Simulation summary

Formula & Symmetry & Theory & Computed smallest direct gap [eV] \\
\hline
Sc$_5$AlN$_6$ (scandium aluminum nitride) & P2/m & rMS-RPBEl & 0.409 \\